Computed values

Within r²SCAN+rVV10, P$\bar{3}$m1 La$_2$O$_3$(0001) covered by P6$_3$/mcm Hf$_5$Ge$_3$(0001) is found to have a shortest nearest-neighbor distance across the interface of 2.03 angstrom and a dipole potential step across the interface of 1.69 eV.